First-principles data

r²SCAN+rVV10 gives a film of Ag2BaS2 (0001) [P-3m1] on CdSe (0001)A [P63mc] an ideal work of separation of 0.777 J/m2, a minimum distance across the interface d_min of 2.73 Å and an interfacial dipole energy of -0.414 eV.
r²SCAN+rVV10 predicts that a film of Al (111) [Fm-3m] on SrGeO3 (10-1) [C2/c] (remark: this method failed a lab check: work of separation) has an ideal work of separation of 0.703 J/m2.
r²SCAN+rVV10 predicts that a film of TiSe2 (0001) [P-3m1] on Fe (111) [Im-3m] has an ideal work of separation of 1.74 J/m2, a minimum distance across the interface d_min of 2.27 Å and a contact potential difference Φ(TiSe2) − Φ(Fe) of 1.64 eV.
r²SCAN+rVV10 predicts that a film of Si (100) [Fd-3m] on WO3 (001) [P4/nmm] has an ideal work of separation of 1.57 J/m2, a minimum distance across the interface d_min of 1.66 Å and an interfacial dipole energy of -1.05 eV.
r²SCAN+rVV10 gives Au (111) deposited on Y2Si2O7 (110) (remark: this method failed a lab check: a work of adhesion's change between two substrates) an ideal work of separation of 0.690 J/m2, a work of adhesion (capped at twice the metal surface energy) of 0.694 J/m2 and a contact angle of 116 degrees.
r²SCAN+rVV10 gives a film of MoP (10-10) [P-6m2] on Ca2V2O7 (101) [P-1] (remark: this method failed a lab check: work of separation) an ideal work of separation of 0.588 J/m2.
r²SCAN+rVV10 gives Im-3m Li(110) on Pnma Sr3SiO(100) (remark: this method failed a lab check: work of separation) an ideal work of separation of 0.640 J/m2.
r²SCAN+rVV10 gives a film of YScO3 (100) [Pnma] on GeSe (001) [Pnma] an ideal work of separation of 0.848 J/m2, a minimum distance across the interface d_min of 1.88 Å and an interfacial dipole energy of -0.220 eV.
r²SCAN+rVV10 predicts that I4/mcm CuAl2(101) on P21/c Pt5Se4(001) has an ideal work of separation of 1.82 J/m2, a minimum distance across the interface d_min of 2.35 Å and a contact potential difference Φ(CuAl2) − Φ(Pt5Se4) of -0.729 eV.
r²SCAN+rVV10 gives a film of PrScO3 (001) [Pnma] on CuGaSe2 (110) [I-42d], lattice match 2 an ideal work of separation of 1.12 J/m2, a minimum distance across the interface d_min of 1.87 Å and an interfacial dipole energy of -0.829 eV.
r²SCAN+rVV10 gives Pm-3m ScPd3(110) on Fm-3m ThO2(110) (remark: this method failed a lab check: work of separation) an ideal work of separation of 2.37 J/m2.
r²SCAN+rVV10 gives Fddd Ag2SeO4(011) on R3m BaTiO3(11-20) an ideal work of separation of 1.33 J/m2, a minimum distance across the interface d_min of 2.31 Å and an interfacial dipole energy of -0.304 eV.
r²SCAN+rVV10 gives a film of Pt (110) [Fm-3m] on ZnAl2O4 (110) [Fd-3m] (remark: this method failed a lab check: work of separation) an ideal work of separation of 1.50 J/m2.
r²SCAN+rVV10 gives a film of RuAl2 (111) [Fddd] on ZnTe (110) [F-43m] an ideal work of separation of 1.08 J/m2, a minimum distance across the interface d_min of 2.49 Å and an interfacial dipole energy of -0.689 eV.
r²SCAN+rVV10 predicts that a film of Au (111) [Fm-3m] on CuI (111)A [F-43m], lattice match 3 (remark: this method failed a lab check: work of separation) has an ideal work of separation of 0.942 J/m2.
r²SCAN+rVV10 predicts that AuSe in bilayer form (remark: this method failed a lab check: work of separation) has a W_sep of 0.405 J/m2.
r²SCAN+rVV10 predicts that a film of Cu2CdSnTe4 (101) [I-42m] on SnO2 (110) [P42/mnm] has an ideal work of separation of 1.16 J/m2, a minimum distance across the interface d_min of 1.99 Å and an interfacial dipole energy of -1.08 eV.
r²SCAN+rVV10 predicts that a film of CaSO4 (010) [Cmcm] on Ag2BaSnS4 (001) [I222] has an ideal work of separation of 0.565 J/m2, a minimum distance across the interface d_min of 2.75 Å and an interfacial dipole energy of -0.0918 eV.
r²SCAN+rVV10 gives a film of NbAu2 (10-11) [P6/mmm] on TiSi (210) [Pnma] an ideal work of separation of 2.86 J/m2, a minimum distance across the interface d_min of 2.47 Å and a contact potential difference Φ(NbAu2) − Φ(TiSi) of 0.175 eV.
r²SCAN+rVV10 gives a film of ZrH2 (101) [I4/mmm] on YSi2 (10-10) [P6/mmm] an ideal work of separation of 2.04 J/m2, a minimum distance across the interface d_min of 2.32 Å and a contact potential difference Φ(ZrH2) − Φ(YSi2) of -0.729 eV.
r²SCAN+rVV10 gives a film of NbIr (100) [P4/mmm] on Cu2GeSe3 (010) [Cc] (remark: this method failed a lab check: work of separation) an ideal work of separation of 2.86 J/m2.
r²SCAN+rVV10 predicts that a film of Mg (10-11) [P63/mmc] on BaSb2O6 (11-20) [P-31m], lattice match 3 (remark: this method failed a lab check: work of separation) has an ideal work of separation of 2.87 J/m2.
r²SCAN+rVV10 predicts that a film of Sn (101) [I41/amd] on V3Sb (111) [Pm-3n] has an ideal work of separation of 2.71 J/m2, a minimum distance across the interface d_min of 2.66 Å and a contact potential difference Φ(Sn) − Φ(V3Sb) of 0.211 eV.
r²SCAN+rVV10 gives P-3m1 SnSe2(0001) on R-3m Ba3V2O8(0001) an ideal work of separation of 0.260 J/m2, a minimum distance across the interface d_min of 3.46 Å and an interfacial dipole energy of 0.743 eV.